Calculated properties

HfO$_{2}$(001) (monoclinic, aminated, 3.8 bridging NH$_{2}$ + 3.8 bridging OH per nm²), surface Hf atom (bonded to 5 O and N, and to N of the adsorbate; 1.2 Å below the adsorbate-free surface's top heavy atom) beside intact adsorbed pyridine, 0.95 nm⁻² coverage by r2SCAN on r2SCAN+rVV10 geometries (remark: the surface is metastable, as it has a lower form) => Bader charge of Hf (ground state) 2.60 e, Bader charge of Hf (with the core hole, counting its charge) 2.73 e